{"compound": "Hf3Ga", "space_group": "Pm-3n", "method": "PET-OMAD-S (machine-learned potential)", "longitudinal sound speed in the polycrystalline material [km/s]": 3.608, "polycrystalline shear wave velocity [km/s]": 1.881, "Debye temperature from elastic constants [K]": 232.3}
{"compound": "TaSn", "space_group": "P213, #198", "method": "PET-OMAD-S (machine-learned potential)", "longitudinal sound speed in the polycrystalline material [km/s]": 3.870, "polycrystalline shear wave velocity [km/s]": 1.511, "Debye temperature from elastic constants [K]": 189.4}
{"compound": "MnSi2", "space_group": "P4/mmm, #123", "method": "DFT-PBEsol", "longitudinal sound speed in the polycrystalline material [km/s]": 8.159, "polycrystalline shear wave velocity [km/s]": 4.592, "Debye temperature from elastic constants [K]": 652.7}
{"compound": "TiNb2Al9", "space_group": "P-3m1, #164", "method": "DFT (r2SCAN)", "longitudinal sound speed in the polycrystalline material [km/s]": 7.403, "polycrystalline shear wave velocity [km/s]": 4.286, "Debye temperature from elastic constants [K]": 567.1}
{"compound": "Pd5PtGe3", "space_group": "Amm2, #38", "method": "DFT-PBEsol", "longitudinal sound speed in the polycrystalline material [km/s]": 4.598, "polycrystalline shear wave velocity [km/s]": 2.002, "Debye temperature from elastic constants [K]": 273.9}
{"compound": "YFeAl2", "space_group": "Cmcm, #63", "method": "DFT-PBEsol", "longitudinal sound speed in the polycrystalline material [km/s]": 5.467, "polycrystalline shear wave velocity [km/s]": 2.916, "Debye temperature from elastic constants [K]": 374.2}
{"compound": "Cu2AgZn", "space_group": "Pm, #6", "method": "DFT (r2SCAN)", "longitudinal sound speed in the polycrystalline material [km/s]": 4.434, "polycrystalline shear wave velocity [km/s]": 2.050, "Debye temperature from elastic constants [K]": 288.8}
{"compound": "Ga3NSbAs", "space_group": "Cc, #9", "method": "DFT (r2SCAN)", "longitudinal sound speed in the polycrystalline material [km/s]": 5.009, "polycrystalline shear wave velocity [km/s]": 2.898, "Debye temperature from elastic constants [K]": 352.9}
{"compound": "Cu3Ge", "space_group": "Pm-3m, #221", "method": "PET-OMAD-S (machine-learned potential)", "longitudinal sound speed in the polycrystalline material [km/s]": 4.383, "polycrystalline shear wave velocity [km/s]": 2.030, "Debye temperature from elastic constants [K]": 295.5}
{"compound": "MgZrIrRh", "space_group": "F-43m", "method": "SevenNet-l3i5 (machine-learned potential)", "longitudinal sound speed in the polycrystalline material [km/s]": 4.548, "polycrystalline shear wave velocity [km/s]": 1.911, "Debye temperature from elastic constants [K]": 252.0}
{"compound": "Mg2FeH6", "space_group": "Fm-3m, #225", "method": "PET-OMAD-S (machine-learned potential)", "longitudinal sound speed in the polycrystalline material [km/s]": 7.462, "polycrystalline shear wave velocity [km/s]": 4.651, "Debye temperature from elastic constants [K]": 795.1}
{"compound": "Cs2CaGeCl6", "space_group": "Fm-3m, #225", "method": "PET-MAD-S 1.6 (machine-learned potential)", "longitudinal sound speed in the polycrystalline material [km/s]": 3.924, "polycrystalline shear wave velocity [km/s]": 2.226, "Debye temperature from elastic constants [K]": 235.0}